Simulation summary

Within DD-PBE0, missing oxygen atom in a low-density amorphous InGaZnO4 network of 5.53 g/cm³ (remark: a learned potential made the glass; not checked against measurements; in r2SCAN it would probably ionise first at most sites; a larger cell would probably lower r2SCAN's barrier at most sites) is found to have a standard deviation over sites of the lowest single-hop vacancy migration barrier, charge 0 of 0.87 eV.